Q: What does rev-vdW-DF2 give for neutral V_{Sr} in SrMgCu2 intermetallic [P63/mmc, #194] (cell size N_atoms = 32)?
A: The N(E) within ~0.4 eV of E_F is 0.467 states/eV per atom.

Task: estimate the r2SCAN meta-GGA result for neutral V_{Pb} (4-fold site) in PtPb3Bi intermetallic [P42/mnm, #136] (cell size N_atoms = 40).
Answer: N(E) within ~0.4 eV of E_F 0.431 states/eV per atom

Task: estimate the HISS result for neutral V_{Cu} in scandium copper silicide ScCu2Si [Cmcm, #63] (cell size N_atoms = 32).
Answer: N(E) within ~0.4 eV of E_F 0.317 states/eV per atom

Q: What does DFT (PBEsol) give for a neutral F vacancy (site 2 of 3) in PdGaF6 [P-1] (32-atom cell)?
A: The N(E) within ~0.4 eV of E_F is 0.421 states/eV per atom.

Task: estimate the HSE06 hybrid DFT result for Sr2CaIr intermetallic [Pnma, #62].
Answer: N(E) within ~0.4 eV of E_F 0.442 states/eV per atom

Q: What does LAK give for CuBSe2 [C2/m, #12]?
A: The N(E) within ~0.4 eV of E_F is 0.191 states/eV per atom.

Task: estimate the rev-vdW-DF2 result for Sn substituting for Ga in Ti2MnIr2CuGa2 [P-4m2] (1 in 8).
Answer: N(E) within ~0.4 eV of E_F 0.367 states/eV per atom

Task: estimate the r2SCAN+D3(BJ)-ATM result for Sc5PdGa4 intermetallic [P4/mmm, #123].
Answer: N(E) within ~0.4 eV of E_F 0.496 states/eV per atom

Q: What does DFT (PBEsol) give for neutral Cr_{V} (8-fold site) in V4W3Cr intermetallic [P4/mmm, #123] (cell size N_atoms = 32)?
A: The N(E) within ~0.4 eV of E_F is 0.847 states/eV per atom.

Q: What does DFT (PBEsol) give for a neutral Pt vacancy (next to 10 Pt and 2 W) in WPt5 [R32] (24-atom cell)?
A: The N(E) within ~0.4 eV of E_F is 0.837 states/eV per atom.

Q: What does DFT (PBEsol) give for Ti_{Cr} in palladium chromium telluride PdCr2Te4 [I41/amd, #141] (substitution level 1/8)?
A: The N(E) within ~0.4 eV of E_F is 0.518 states/eV per atom, the DOS spin polarization near E_F is 18.21 %, the net μ_spin per cell is 18.48 μB and the largest local magnetic moment (spin contribution) is 2.900 μB.

Task: estimate the HSE12s result for Sn_{Nb} in NbW3 intermetallic [P42/mmc, #131] (substitution level 1/8).
Answer: N(E) within ~0.4 eV of E_F 0.466 states/eV per atom

Task: estimate the HSE06 hybrid DFT result for TiNbMo2 intermetallic [F-43m, #216].
Answer: N(E) within ~0.4 eV of E_F 0.930 states/eV per atom

Task: estimate the HSE06 hybrid DFT result for Ru substituting for Ta (13-fold site) in Ta2Se [P4/nmm] (1 in 16).
Answer: N(E) within ~0.4 eV of E_F 0.441 states/eV per atom

Q: What does r2SCAN meta-GGA give for Cu_{Ni} in InNiSn intermetallic [F-43m, #216] (substitution level 1/8)?
A: The N(E) within ~0.4 eV of E_F is 0.353 states/eV per atom.

Task: estimate the HSE06 hybrid DFT result for Ga_{Al} (site 1 of 6) in Ni3CuAl6 intermetallic [P3m1, #156] (4.17% Ga substitution).
Answer: N(E) within ~0.4 eV of E_F 0.178 states/eV per atom

Task: estimate the r2SCAN meta-GGA result for neutral V_{Pd} in lanthanum palladium nickel antimonide LaPdNiSb2 [P4/nmm, #129] (cell size N_atoms = 30).
Answer: N(E) within ~0.4 eV of E_F 0.436 states/eV per atom

Q: What does r2SCAN meta-GGA give for neutral Ag_{Ir} in MgIrAgIn intermetallic [F-43m, #216] (cell size N_atoms = 32)?
A: The N(E) within ~0.4 eV of E_F is 0.360 states/eV per atom.

Task: estimate the AM05 result for neutral V_{Ag} (site 2 of 3) in Ag5Al intermetallic [P4/mmm, #123] (cell size N_atoms = 24).
Answer: N(E) within ~0.4 eV of E_F 0.299 states/eV per atom

Q: What does DFT (PBEsol) give for neutral V_{Sb} (next to 2 B) in InB4Sb5 [Cm, #8] (cell size N_atoms = 30)?
A: The N(E) within ~0.4 eV of E_F is 0.139 states/eV per atom.

Task: estimate the HISS result for a neutral Bi vacancy (site 1 of 2) in Pd3Bi [Pmma] (32-atom cell).
Answer: N(E) within ~0.4 eV of E_F 0.341 states/eV per atom

Task: estimate the DFT (PBEsol) result for Y4RuIr2 intermetallic [R-3m, #166].
Answer: N(E) within ~0.4 eV of E_F 0.525 states/eV per atom

Q: What does HSE06 hybrid DFT give for the tungsten ruthenium silicide WRu3Si2 [P4/mmm, #123]?
A: The N(E) within ~0.4 eV of E_F is 0.300 states/eV per atom.

Q: What does SCAN give for a neutral H interstitial in Mo3ReS4Se4 [Pmm2] (24-atom cell)?
A: The N(E) within ~0.4 eV of E_F is 0.402 states/eV per atom.

Task: estimate the r2SCAN meta-GGA result for Ta_{Zr} in ZrCrNi4 intermetallic [F-43m, #216] (substitution level 1/4) (remark: not the ground state).
Answer: N(E) within ~0.4 eV of E_F 0.845 states/eV per atom, DOS spin polarization near E_F -10.14 %, net μ_spin per cell 20.63 μB and largest local magnetic moment (spin contribution) 3.562 μB

Task: estimate the r2SCAN meta-GGA result for Pb substituting for Si (site 4 of 4) in La2NiCuSi4 [C2] (1 in 16).
Answer: N(E) within ~0.4 eV of E_F 0.317 states/eV per atom

Q: What does TM give for a neutral Ba vacancy in Ba2MgPtO6 [Fm-3m] (30-atom cell)?
A: The N(E) within ~0.4 eV of E_F is 0.735 states/eV per atom.

Task: estimate the r2SCAN meta-GGA result for C substituting for N (site 2 of 4) in Hf5Zr2N7 [I4/mmm] (7.14% C).
Answer: N(E) within ~0.4 eV of E_F 0.286 states/eV per atom

Task: estimate the r2SCAN meta-GGA result for Nb5MoSi2 [P-4m2].
Answer: N(E) within ~0.4 eV of E_F 0.878 states/eV per atom

Q: What does HSEsol give for CaAu10Cu2 intermetallic [P-1, #2]?
A: The N(E) within ~0.4 eV of E_F is 0.230 states/eV per atom.

Q: What does DFT (PBEsol) give for neutral B_{i} in RuIr3 intermetallic [Pm-3m, #221] (cell size N_atoms = 32)?
A: The N(E) within ~0.4 eV of E_F is 0.880 states/eV per atom.

Q: What does r2SCAN-L give for a neutral Sc interstitial in Sc5As4Se [I4/m] (30-atom cell)?
A: The N(E) within ~0.4 eV of E_F is 0.456 states/eV per atom.